Computed values

interstitial O defect in the near-interface region of a SiO2/4H-SiC(11-20) stack, amorphous SiO2 layer, 0.6 Å away from interface 1, bonded to 2 silicon atom(s) when the charge is +2 and 2 when it is -2 | DFT-r2SCAN (remark: one site in one model; the defect moves or rebonds away from this site; the same calculation in HSE06 missed its lab check) | thermodynamic transition level ε(+2/0) relative to the 4H-SiC valence band maximum 0.61 eV
near-interface V_Si at Al2O3/4H-SiC(0001), 5.9 Å inside 4H-SiC from interface 1, where its Si face (0001) meets Al2O3, site bonded to 4 C | DFT-HSE06 (remark: one site in one model; the defect moves or rebonds away from this site; this method missed its lab check) | thermodynamic transition level ε(+2/+1) relative to the 4H-SiC valence band maximum 1.36 eV | +2/+1 charge-transition level with respect to the 4H-SiC CBM, positive below it 1.77 eV | (+2/+1) charge transition level above the VBM of amorphous Al2O3 2.86 eV | E_CBM(a-Al2O3) − ε(+2/+1) 2.58 eV | thermodynamic transition level ε(+1/0) relative to the 4H-SiC valence band maximum 2.05 eV | +1/0 charge-transition level with respect to the 4H-SiC CBM, positive below it 1.08 eV